Computed values

## PtTe2, sheet
AM05 results
E_vac − E_CBM: 3.94 eV

## RuW2NbO8 in Cmmm
DFT-PBE results
remark: doubtful
mean density of states in a window of roughly ±0.4 eV centred on E_F: 0.317 states/eV per atom

## ZnCdS2 in P-3m1, #164
DFT-HSE06 results
computed band gap: 2.47 eV

## L12 Ni3Pt
WC results
magnetic moment per atom: 0.62 μB per atom
observed: saturation moment per atom = 0.38 μB (Cu3Au type (L1_2), ordered, annealed, ordered; extrapolated to 0 K)

## Sr4MnO6 in R-3c
DFT-r2SCAN results
magnetic moment per atom: 0.27 μB per atom

## Ag4CaPSb in R3m, #160
PET-MAD-S 1.6 (machine-learned potential) results
formation energy from the elements: -0.30 eV atom⁻¹

## ScB3N4 in Imm2, on the lattice of AlB3N4
r2SCAN+D3(BJ)-ATM results
mean density of states in a window of roughly ±0.2 eV centred on E_F: 0.175 states/eV per atom

## SnZrCa2O6 in Amm2, #38
SevenNet-l3i5 (machine-learned potential) results
lowest Γ-point phonon frequency excluding acoustic modes (imaginary reported as negative): -154.8 cm⁻¹

## MoZrSi4 in P2, #3, -0.8% uniaxial deformation along [001]
revTPSS results
computed band gap: 0.00 eV

## PbHfGeSiO8 in P2, #3
MACE-MPA-0 (machine-learned potential) results
formation energy from the elements: -2.17 eV atom⁻¹

## MnCdSe2 in R-3m, #166
DFT-PBEsol results
mean density of states in a window of roughly ±0.4 eV centred on E_F: 0.142 states/eV per atom
maximum local spin moment: 4.635 μ_B

## GeSc2Te4, two-dimensional structure, uniaxially strained by +2.4% along a shortest lattice vector
DFT-PBEsol results
remark: doubtful
m_e*: 0.38 m_0

## GaInY2O6 in P-6m2, #187, -1% uniaxial deformation along [11-20]
PBE0@PBE results
computed band gap: 4.66 eV

## CdSbSnI in Pmmn, #59
DFT-PBEsol results
volume per atom: 29.7 Å³ per atom

## Al3Ni3NbTi in R3m, #160
PET-OMat-S (machine-learned potential) results
C44: 47.10 GPa

## BiBaNa in P-62m, #189, +2.25% isotropic strain within the (0001) plane
HSE06@PBE results
computed band gap: 0.74 eV

## Al4Ga2AsPSb4 in P3m1, #156, -2.4% isotropic strain within the (0001) plane
PBE0@PBE results
computed band gap: 1.43 eV

## iron platinum (FePt) in Pm-3m, #221
PW91 results
remark: not the ground state
mean density of states in a window of roughly ±0.2 eV centred on E_F: 1.401 states/eV per atom
average Fermi velocity: 3.152 10⁵ m/s
spin polarization near E_F: -78.10 %
maximum local spin moment: 3.120 μ_B
observed: FePt (CuAuI type, P4/mmm): ordered moment = 2.8 μB (for Fe, 300 K, atomically ordered)

## CuNi2Co2 in R3m, #160
DFT-r2SCAN results
magnetic moment per atom: 0.98 μB per atom

## Mn2AlSb in P21, +1% uniaxial strain along [001]
DFT-PBE results
mean density of states in a window of roughly ±0.2 eV centred on E_F: 0.520 states/eV per atom
spin polarization near E_F: -41.32 %
maximum local spin moment: 2.407 μ_B
E_strained − E_unstrained: 0.670 meV atom⁻¹
uniaxial tensile stress (negative in compression): 1.426 GPa

## Al8Cu3Ir in C222, #21, +3% isotropic strain within the (010) plane
DFT-r2SCAN results
volume per atom: 15.2 Å³ per atom

## PtWSe2Te2 in P3m1, #156
optB88-vdW results
computed band gap: 0.00 eV

## In3Ru in P4_2/mnm, #136, -1.5% uniaxial deformation along [110]
DFT-PBE results
average Poisson strain: 0.456 %

## Zr4O7Te in Pmm2, #25
DFT-PBE results
remark: doubtful: the gap is so narrow that the bands may be crossed or inverted
computed direct band gap: 0.230 eV